Calculated properties

Compound & Space group & Functional & Remark & Enthalpy of mixing ΔH$_{mix}$ from the I422 end members CaIn$_{2}$Te$_{4}$ and CaIn$_{2}$S$_{4}$ [meV atom⁻¹] \\
\hline
In$_{2}$CaTe$_{2}$S$_{2}$ & C2, No. 5 & HSE06 & doubtful: the cell and its end members may not have kept one structure & 31.39 \\